{"formula": "low-density non-crystalline InGaZnO4 (mass density 5.24 g/cm³)", "case": "O atom (neighbours Ga at 1.87 Å (which has 4 O), Ga at 1.91 Å (5 O), In at 2.14 Å (4 O); 3.65 Å from the defect) at an O vacancy (charge 0; the missing O was bonded to 2 In and 2 Zn; nearest metals In at 2.1 Å, In at 2.1 Å, Zn at 2.5 Å, Zn at 2.6 Å and Ga at 3.7 Å)", "xc": "HSE06 on r²SCAN geometries", "remark": "such values missed their lab check; a learned potential made the glass; includes a lasting rearrangement of the glass", "¹⁷O quadrupole coupling constant (C_Q) [MHz]": 4.34, "EFG tensor asymmetry": 0.58}